1. bare Mo(110) versus α-cristobalite SiO2(101) with 4.9 single silanols per nm², initial uptake of MoCl5 after the inhibitor aniline (100 Pa; a full layer wherever it stays), under 10 Pa of precursor: transition-state theory on r2SCAN+rVV10 (no better than guessing on published processes) (remark: this method missed its lab check on sticking probabilities; first steps on ideal surfaces, not a film's selectivity; this approach missed its lab check on selectivity; uptake on hydroxylated cristobalite may be too high) log10 of the uptake rate on Mo(110) over that on hydroxylated cristobalite (250 °C) 0.0